DFT results

DSH gives Al2PBi in I-42d (-1.5% uniaxial strain along [001]) a calculated band gap of 1.34 eV.

PBEsol gives Zn2ZrCd in P4/mmm (on the lattice of MgZrZn2) a lowest optical phonon at the zone centre (negative if imaginary) of 96.86 cm⁻¹.

PET-MAD-S 1.6 (machine-learned potential) predicts that ZnPtTi in P4/nmm has a lowest optical phonon at the zone centre (negative if imaginary) of 76.82 cm⁻¹.

PBEsol gives Na8SeO3 in Pm-3m an elastic Debye temperature of 368.1 K.

r2SCAN gives PtRhIrNb in Pmmm a density of states within about 0.2 eV of the Fermi level of 0.596 states/eV per atom, a mean Fermi velocity of 4.216 10⁵ m/s, a Drude plasma energy (mean over directions) of 4.953 eV and a resistivity times mean free path, ρλ (mean over directions) of 10.23 10⁻¹⁶ Ω m².

HSE06 gives TiCu2Ag2Te4 in I-42m (-0.75% biaxial strain in the (001) plane) a calculated smallest direct gap of 1.787 eV, an energy relative to the unstrained cell of 0.538 meV/atom and a mean in-plane stress, positive in tension of -0.427 GPa.

r2SCAN gives Al3V2 in C2/m (-1% uniaxial strain along [001]) a volume of 14.3 Å³/atom.

r2SCAN+rVV10 predicts that CrSrF6 in R-3 has a formation energy of -3.36 eV/atom.